DFT results

Within HSE06 on r2SCAN geometries, the recoil ejection of SiF from the surface of H-capped Si(111) (one H per first-layer Si) functionalized with 0.9 F per nm² by displacement of H (kick along the outward normal to the group SiF as a whole, which has 3 Si-Si bonds to the surface and whose Si lies 1.63 Å below the highest atom, 1.15 nm² cell at 0 K) (remark: the same calculation in r2SCAN missed its lab check on differences between elements' cohesive energies) is found to have an unrelaxed removal energy of neutral SiF (all atoms fixed) of 6.41 eV.